Simulation summary

clean monoclinic HfO₂(1̄11) surface, surface Hf atom (bonded to 6 O, and to N of the adsorbate; 1.3 Å below the adsorbate-free surface's top heavy atom; one of 3 alike) beside the adsorbed product of the step ZrCp(NMe2)3 → Zr(C5H5)(NMe2)2* + NMe2*, coverage 0.76 × 10¹⁴ cm⁻² by r2SCAN+rVV10 (remark: the product may have lower forms) → shortest Hf–O bond length 2.09 Å, longest Hf-O bond distance 2.24 Å, substrate–adsorbate bond distance d(Hf–N) 2.34 Å